Calculated properties

DFT (r2SCAN) gives the substitutional-interstitial Mg-O pair (Mg on the Ru site) in ruthenium metal (space group P6₃/mmc) (96-site supercell) a Mg-O distance (in the most stable configuration found) of 1.79 Å.
r2SCAN ΔSCF on r2SCAN+rVV10 geometries predicts that a surface Hf atom (bonded to 6 O, and to O of the adsorbate; 1.1 Å below the adsorbate-free surface's top heavy atom) beside intact adsorbed acetic acid on (001)-oriented monoclinic HfO₂ after surface hydroxylation (7.6 × 10¹⁴ OH/cm² in bridging sites) (coverage 0.95 per nm²) (remark: its lab check passed, but had no case like this; at best metastable, as a reacted form is lower; less sure for a transition metal in a compound) has a core-level Hf 4f7/2 binding-energy shift (relative to the substrate's own line) of 0.07 eV, an initial-state part of the Hf 4f7/2 shift (relative to the substrate's own line) of -0.13 eV and a final-state (screening) part of the Hf 4f7/2 shift (relative to the substrate's own line) of 0.20 eV.
hybrid DFT (HSE06) gives a Cd atom occupying a Ti lattice site (Cd(Ti)) in tetragonal strontium titanium oxide (space group I4/mcm) (charge -1, spin 1/2, about C1 symmetry, nucleus: Ti with 6 O at 1.87 to 2.05 Å, 2.02 Å from the atom with the most spin) (remark: this charge is never the stable one; some of the distortion may be the host's own) a principal ⁴⁷Ti hyperfine value (smallest in size) of 4.32 MHz, a principal ⁴⁷Ti hyperfine value (middle in size) of 4.33 MHz, a principal ⁴⁷Ti hyperfine value (largest in size) of 4.87 MHz and a core-polarization part of the isotropic ⁴⁷Ti hyperfine coupling of -1.55 MHz.
rev-vdW-DF2 gives the band of the O-H stretch of hydrogen-bonded OH bonded to Al and Hf (one mode per cell) at the reacting site after the step O-H* + HfCl4 → O-HfCl3* + HCl on AlN(10-10), with one OH on each top Al and one H on each top N (0.9 nm² cell) (remark: the product may have lower forms) a harmonic wavenumber of 3308 cm-1.